CsSc₈Te₁₀ (#147) by DFT-r2SCAN (remark: the magnetic order is undecided) => site magnetic moment (max.) 0.17 Bohr magnetons, magnetisation μ_0M 0.01 T, abs(P(E_F)) 9 %, energy of the lowest non-ferromagnetic order relative to the ferromagnetic state -1 meV per magnetic atom
Sr3LaAl8 (Pmm2) by DFT-r2SCAN (remark: the magnetic order is undecided) => site magnetic moment (max.) 0.11 Bohr magnetons, magnetisation μ_0M 0.03 T, abs(P(E_F)) 42 %
RbBa₇Sc₄Nb₄O₂₄ (#115) by DFT-r2SCAN (remark: the magnetic order is undecided) => site magnetic moment (max.) 0.06 Bohr magnetons, magnetisation μ_0M 0.02 T, abs(P(E_F)) 57 %
Si₂₄O₄₈(O₂) (#160) by DFT-r2SCAN (remark: the magnetic order is undecided) => site magnetic moment (max.) 0.58 Bohr magnetons, magnetisation μ_0M 0.01 T, energy of the lowest non-ferromagnetic order relative to the ferromagnetic state 0.0 meV per magnetic atom
Y3Ni (C2/m) by DFT-r2SCAN => site magnetic moment (max.) 0.13 Bohr magnetons, magnetisation μ_0M 0.11 T, abs(P(E_F)) 31 %, energy of the lowest non-ferromagnetic order relative to the ferromagnetic state 23 meV per magnetic atom
Ti₂CrB₆ (#191) by DFT-r2SCAN => site magnetic moment (max.) 2.01 Bohr magnetons, magnetisation μ_0M 0.32 T, abs(P(E_F)) 33 %, energy of the lowest non-ferromagnetic order relative to the ferromagnetic state 89 meV per magnetic atom
Ni₇Al₂O₁₀ (#51) by r2SCAN+U => site magnetic moment (max.) 1.66 Bohr magnetons, magnetisation μ_0M 0.00 T, energy of the lowest non-ferromagnetic order relative to the ferromagnetic state -102 meV per magnetic atom
FeCoH (P2/m) by DFT-r2SCAN (remark: the magnetic order is undecided) => site magnetic moment (max.) 3.11 Bohr magnetons, magnetisation μ_0M 1.93 T, abs(P(E_F)) 41 %, energy of the lowest non-ferromagnetic order relative to the ferromagnetic state 0.0 meV per magnetic atom